Calculated properties

Ta<sub>4</sub>V<sub>2</sub>Ge<sub>5</sub> in Ibam by HSE12 -> theoretical bandgap 0.00 eV
Ti<sub>4</sub>PtNiAl<sub>6</sub> in Imm2 by r2SCAN -> theoretical bandgap 0.00 eV
D03 Fe<sub>3</sub>Ge, +1% biaxial strain in the (110) plane by PBEsol -> theoretical bandgap 0.00 eV
C<sub>16</sub>H<sub>12</sub>O<sub>2</sub> in P2<sub>1</sub> by HSE06+D3 -> theoretical bandgap 3.67 eV